Calculated properties

Q: What does r2SCAN give for BaMnNaO6Ru (space group F-43m)?
A: The formation energy is -1.90 eV per atom.

Q: What does r2SCAN give for BNbO4 (space group I4_1/a)?
A: The formation energy is -2.60 eV per atom.

Q: What does r2SCAN give for O5Sc2W (space group P4_2/m)?
A: The formation energy is -3.10 eV per atom.

Q: What does r2SCAN+rVV10 give for As4Ga5P (space group P2_1)?
A: The formation energy is -0.44 eV per atom.

Q: What does r2SCAN+rVV10 give for CY (space group C2/m)?
A: The formation energy is -0.44 eV per atom.

Q: What does r2SCAN+rVV10 give for CO4Ti (space group P-1)?
A: The formation energy is -2.35 eV per atom.

Task: estimate the r2SCAN+rVV10 result for NiSb2Te5 (space group P-1).
Answer: formation energy -0.15 eV per atom

Q: What does r2SCAN give for CoGa4Li11 (space group P-43m)?
A: The formation energy is -0.21 eV per atom.

Q: What does r2SCAN give for Al2FeTa (space group Pmm2)?
A: The formation energy is -0.27 eV per atom.

Task: estimate the r2SCAN result for Zn2MnAlO4(OH)6 (space group P31m).
Answer: formation energy -1.48 eV per atom

Q: What does r2SCAN give for SiY2 (space group P4/nmm)?
A: The formation energy is -0.60 eV per atom.

Q: What does r2SCAN give for AcScHfO5 (space group Pbam)?
A: The formation energy is -3.80 eV per atom.